1T'-MoTe₂(001)/HfC(100), fit 2 | r²SCAN+rVV10 | ideal work of separation (W_sep): 0.518 J m⁻² | shortest nearest-neighbor distance across the interface: 3.04 Å | Φ(film) − Φ(substrate): 0.403 eV